crystal  space group  case  functional  substitution energy [eV]
cubic KAg$_3$ZrSe$_4$  P-43m  S atom occupying a Se lattice site, 1 out of 16  r2SCAN+D3(BJ)-ATM  -0.33